First-principles data

Calculations on LiNa$_3$Fr$_4$Te$_4$ in I$\bar{4}$2m, tetragonal with PBEsol yield a conduction-band effective mass of 0.18 m_0.
Calculations on a two-dimensional (2D) nanosheet of PbAt$_2$ in R$\bar{3}$m, rhombohedral (3 layers) with LAK yield a conduction-band effective mass of 0.18 m_0.
With HSE06, we obtain for MgRb$_2$CsBr$_5$ in Immm, orthorhombic a conduction-band effective mass of 0.36 m_0.
With PBEsol, we obtain for Sc$_2$RbF$_7$ in Cmmm, orthorhombic a conduction-band effective mass of 2.38 m_0.
With PBEsol, we obtain for Mg$_3$CaC$_6$ in Pm, monoclinic a conduction-band effective mass of 0.57 m_0.
Calculations on Zn$_2$HgCdSe$_4$ in Pm, monoclinic with PBEsol+D3(BJ) (remark: doubtful: the gap is so narrow that the bands may be inverted) yield a conduction-band effective mass of 0.03 m_0.
With GAM, we obtain for Pb$_5$S$_3$SeTe in Imm2, orthorhombic (remark: doubtful) a conduction-band effective mass of 0.18 m_0.
Calculations on a two-dimensional (2D) nanosheet of SbSeO in C2, monoclinic (4 layers) with rVV10 yield a conduction-band effective mass of 0.46 m_0.
Calculations on a sheet of CuSO4 in P21/m (1 layer) with rVV10 (remark: not the ground state; doubtful) yield a conduction-band effective mass of 5.84 m_0.
Calculations on RbLiBr2 in P4/nmm with TASK yield a conduction-band effective mass of 0.43 m_0.
Calculations on a sheet of Ca2MnBr6 in C2/m (1 layer) with HSE12s yield a conduction-band effective mass of 0.79 m_0.
With HSE06, we obtain for IrSbP in P2$_1$/c, monoclinic (remark: doubtful) a conduction-band effective mass of 1.20 m_0.
Calculations on ThNa$_2$As$_2$ in P$\bar{3}$m1, trigonal with r2SCAN+SOC yield a conduction-band effective mass of 0.63 m_0.
With rev-vdW-DF2, we obtain for Hf$_2$ZrSe$_5$S in Cm, monoclinic (remark: doubtful) a conduction-band effective mass of 0.46 m_0.
With HSE06+D3(BJ), we obtain for a two-dimensional (2D) nanosheet of ZrBrCl in R3m, rhombohedral (3 layers) a conduction-band effective mass of 0.79 m_0.
Calculations on MgCa$_4$Te$_3$S$_2$ in Imm2, orthorhombic with r2SCAN yield a conduction-band effective mass of 0.47 m_0.
With r2SCAN, we obtain for Bi$_5$Sb$_3$O$_{14}$ in P$\bar{1}$, triclinic a conduction-band effective mass of 1.68 m_0.
Calculations on Mo$_2$S$_2$SeTe in Pm, monoclinic with r2SCAN+D3(BJ) yield a conduction-band effective mass of 0.68 m_0.
Calculations on SrS3 in P-421m with LDA yield a conduction-band effective mass of 0.51 m_0.
With TASK, we obtain for Mg$_2$GeSe$_4$ in I$\bar{4}$2m, tetragonal a conduction-band effective mass of 0.84 m_0.
Calculations on Ba$_4$N$_2$HBr in R$\bar{3}$m, rhombohedral with LDA yield a conduction-band effective mass of 0.83 m_0.
With rVV10, we obtain for HfTeHI in R3m, rhombohedral a conduction-band effective mass of 0.50 m_0.
Calculations on a sheet of Al2Se5 in C2/m (4 layers) with LDA yield a conduction-band effective mass of 0.22 m_0.
Calculations on Cd$_8$ZnBeS$_4$Te$_6$ in Pm, monoclinic with r2SCAN yield a conduction-band effective mass of 0.12 m_0.
Calculations on Hg$_2$Cd$_3$S$_3$Se$_2$ in C2, monoclinic with OFR2 (remark: doubtful: the gap is so narrow that the bands may be inverted) yield a conduction-band effective mass of 0.04 m_0.
With WC, we obtain for AgZnCdTlS4 in I-4 a conduction-band effective mass of 0.06 m_0.
With HSE06, we obtain for GaRbSbH in P3m1, trigonal a conduction-band effective mass of 0.09 m_0.
Calculations on β-Si$_3$N$_4$ in P6$_3$/m, hexagonal with HSE06 yield a conduction-band effective mass of 0.48 m_0. Experiment gives Si3N4 (amorphous) an electron mass of 0.5 m_e (film, approximate value).
Calculations on Al$_2$B$_4$As$_3$PSb$_2$ in Cm, monoclinic with r2SCAN (remark: doubtful) yield a conduction-band effective mass of 0.17 m_0.
With mBEEF, we obtain for Y4TeSSe4 in Cm a conduction-band effective mass of 0.46 m_0.
With r2SCAN+D3(BJ)+SOC, we obtain for a two-dimensional (2D) nanosheet of Ga$_4$In$_2$Te$_5$Se in Cm, monoclinic (2 layers) a conduction-band effective mass of 0.27 m_0.
With rev-vdW-DF2, we obtain for a sheet of HfSSe in C2/c (1 layer) (remark: doubtful) a conduction-band effective mass of 0.38 m_0.